When a F-for-O substitution in zircon-type HfSiO₄ (net charge 0, electron spin 1/2, roughly Cs local symmetry) is calculated with DD-PBE0 on HSE06 geometries (remark: this charge is never the stable one), the net spin on all the F atoms is 0.00 electrons, the net spin on all the Hf atoms is 0.04 electrons, the net spin on all the O atoms is 0.41 electrons and the net spin on all the Si atoms is 0.55 electrons.